Simulation summary

Be5O6Zn (P31m, No. 157) was studied in TASK, where its calculated energy gap equals 6.80 eV.

In2O7Ti2 (Fd-3m, No. 227) was studied in r2SCANh, of the electrons alone, at long wavelengths, where its birefringence equals 0.000 and its refractive index n equals 2.360.

orthorhombic SnTi3 (010) was studied in r2SCAN meta-GGA, where its workfunction equals 4.39 eV.

Within r2SCAN, of the electrons alone, at long wavelengths, Ba2CsFGeO4 (I4/mcm, No. 140) is found to have a birefringence of 0.037 and a refractive index n of 1.806.

Li8N12W6Zr (P-31m, No. 162) was studied in r2SCAN, from the elastic constants, where its longitudinal sound velocity vl (polycrystalline average) equals 6.28 km s⁻¹, its shear-wave speed in the polycrystal equals 3.98 km s⁻¹ and its θD from the elastic constants Cij equals 608 K.

Within HSE06 hybrid DFT, AlBe8LiMg2N8 (P312, No. 149) is found to have a calculated energy gap of 5.51 eV.

WAsS2 (P3) was studied in DD-r2SCANH with spin-orbit coupling, where its calculated energy gap equals 1.28 eV.

Al2C5Zr4 (P-3m1, No. 164) was studied in anisotropic Eliashberg theory in r2SCAN, where its anisotropic Migdal–Eliashberg critical temperature Tc calculated with r²SCAN equals 19.0 K.

HfTaNi (P4/mbm) was studied in r2SCAN meta-GGA, where its shear modulus of elasticity equals 45 GPa and its modulus of elasticity equals 124 GPa.

Within DFT (PBEsol), C2MoTi (I41/amd, No. 141) is found to have a magnetization M of 0.00 μB per atom.

C3Ca7F8N6 (R-3m, No. 166) was studied in r2SCANh (remark: without LO-TO splitting), where its maximum zone-center phonon frequency (no LO-TO splitting) equals 2236 cm^-1.

Cu2GeHgS3Te (Cm, No. 8) was studied in r2SCAN+rVV10, where its mass density equals 6.00 g/cm^3, its formation energy with respect to competing phases equals 69 meV/atom and its cohesion energy equals 3.39 eV atom⁻¹.

Within Boltzmann equation in r2SCAN+rVV10, CoCsS3Tm (Cmcm, No. 63) (remark: without scattering by spins) is found to have a ratio of largest to smallest principal lattice thermal conductivity at 300 K from the phonon Boltzmann equation at the r²SCAN level of 4.60, a lowest principal lattice thermal conductivity at 300 K from the phonon Boltzmann equation with r2SCAN force constants of 1.00 W m⁻¹ K⁻¹ and a mean phonon thermal conductivity κph at 300 K calculated using r2SCAN with van der Waals corrections of 2.7 W m⁻¹ K⁻¹.

Within r2SCAN+U, CrF6Rh (P312, No. 149) is found to have a highest magnetic moment on any atom of 2.41 μB, a volume magnetization μ0M of 0.00 T and an energy of the lowest non-ferromagnetic order relative to the ferromagnetic state of -5 meV per magnetic atom.

GeMnO6Sn (P312, No. 149) (temperature: 300) was studied in Boltzmann equation in r2SCAN+U, where its mean relative phonon linewidth at 300 K (BTE, r2SCAN+U) equals 0.71 % and its off-diagonal share of the phonon thermal conductivity at 300 K in an r2SCAN+U BTE calculation equals 0.64 %.

CsH3Mg (P63/mmc, No. 194) was studied in r2SCAN meta-GGA, where its mean atomic volume equals 18.4 Å^3/atom.